Task: estimate the HSE06 result for carbon replacing copper (CCu) in cuprite copper(I) oxide (remark: a charge may not be stable).
Answer: E_ZPL (electron capture, initial charge +2) 1.85 eV, dFC (electron capture, initial charge state +2) 0.04 eV, peak photon energy emitted if electron capture by the +2 charge state is radiative 1.81 eV and emission bandwidth at 300 K for electron capture by a center of charge +2 0.10 eV

Task: estimate the BEEF-vdW on rev-vdW-DF2 geometries result for an ordered monolayer of the alcohol C8H18O (R-OH → RO* + ½ H2, R = octyl) on bare Ir(111) substrate (areal density 5.24 nm⁻², 1-molecule supercell) (remark: not checked against measurements).
Answer: bare-surface work function Φ0 5.72 eV